Computed values

| compound | theory | shortest interfacial C–Ir bond, adsorbate C to surface Ir [Å] | longest C-C bond length in the adsorbate [Å] |
|---|---|---|---|
| Ir(211) with adsorbed cyclo-CH$_2$CHCHCHCHCH | rev-vdW-DF2 | 2.16 | 1.53 |